Simulation summary

the Al(CH3)ClI* fragmentation step giving AlClI* + CH3* on a θ-CuAl2(001) slab terminated by Al was studied in r²SCAN+rVV10//rev-vdW-DF2 (remark: this method puts whole depositions too far uphill), where its energy of reaction with all species adsorbed separately equals 0.22 eV.

Within r²SCAN+rVV10, the reaction O-H* + PCl3 → O-PCl2* + HCl on amorphous Al2O3 surface bearing 7.2 OH groups per nm² (1.11 nm² supercell) (remark: not checked against measurements; one patch of a glass that a learned potential made; other bonds change too; the slab has a lower form) is found to have an energy of the adsorbed products relative to the separated reactants of -1.72 eV, an overall energy change of reaction from isolated reactants to isolated products of -1.21 eV and an energy required to desorb the gaseous product of 0.50 eV.

The reaction Si-N + HBr → Si-Br + H-N of one molecule with one Si-N bond in Si2N2O with an amorphous structure (for one typical Si–N bond of length 1.75 Å, Si bound to 2 O and 2 N, departing N bound to 3 Si, Si–N–Si angles of 131° and 132° to this bond) was studied in rev-vdW-DF2 on r²SCAN+rVV10 geometries (remark: the same calculation in r2SCAN+rVV10 missed its lab check on reaction energies; a learned potential made the glass), where its ΔE_rxn (vs. free molecule + empty glass, negative = favourable) equals 1.77 eV.

Within RPBE//rev-vdW-DF2, the reaction ScCp2* → Sc(cyclo[CCHCHCHCH])(Cp)* + H* on Al/Sc-terminated Al3Sc(111) (remark: this method puts whole depositions too far uphill) is found to have an energy of reaction with all species adsorbed separately of -0.29 eV.